Ta2BaO6 (No. 55), carriers: electrons / HSE06 without spin-orbit coupling, at 300 K / electron density-of-states effective mass (HSE06 without spin-orbit coupling) 2.10 m0
Sr4GeN4 (No. 14) / DFT-r2SCAN / atomic volume 18.3 Å3/atom
Ti2CN (No. 166) / the RPA on formation and cohesion (on r2SCAN's orbitals) / cohesive energy E_coh from ACFDT-RPA 6.65 eV/atom
Mo15AlCa16O48 (No. 2) / r2SCAN+U / atomic volume 11.9 Å3/atom
Ca2BaI6 (No. 162) / r2SCAN+rVV10 / single-particle level of the hole polaron measured from the VBM 1.71 eV / self-trapping energy E_ST of a hole 0.538 eV
ScTlO2 (No. 59), (0 0 1) surface / HSE06, as a correction to r2SCAN+rVV10 / HSE06 ionisation potential (IP) for the lowest-energy facet 4.69 eV / E_vac − E_C (HSE06) 3.63 eV
Ni3Si4 (No. 166) / DFT-r2SCAN / magnetization M 0.00 μ_B/atom
B1 ZrN / r2SCANh / enthalpy of formation -1.94 eV/atom; vs expt.: formation enthalpy -87 kcal/mol (298 K)
Cu2BaSe2 (No. 62) / r2SCAN+rVV10 / Wulff shape elongation 1.06 / equilibrium morphology flatness 1.084 / percentage of total facet area from the dominant form in the equilibrium morphology 26 % / mean specific surface energy of the Wulff polyhedron 0.70 J m-2 / nanoparticle formation energy (size 5 nm) -0.944 eV/atom / sphericity of the Wulff shape 0.94
AuCo8Ge8Te7 (No. 1) / DFT-r2SCAN (remark: the magnetic order is undecided) / magnetization M 0.04 μ_B/atom
kesterite SnZnAg2Te4, (1 0 0) surface / the study of adsorption in HSE06 (starting from r2SCAN+rVV10's structures) / HSE06 adsorption energy of CO -0.36 eV
Pt5AuS8 (F-43m), (111) surface / DFT-r2SCAN / surface energy σ 0.59 J m-2
C-type Lu2O3, (1 1 1) surface, on: cation / DFT-r2SCAN / energy change upon NH3 adsorption on a metal or metalloid ion -0.95 eV
ZrRb4Se4 (No. 137) / r2SCAN+rVV10 / density 3.65 g/cm^3 / energy above the convex hull of competing phases -29 meV/atom / cohesion energy 3.74 eV/atom
ZnGeF6 (R-3) / DFT-r2SCAN / G-modulus 35 GPa / tensile modulus 79 GPa
Ga4YLi (No. 187) / r2SCAN+rVV10 / G-modulus 57 GPa / tensile modulus 134 GPa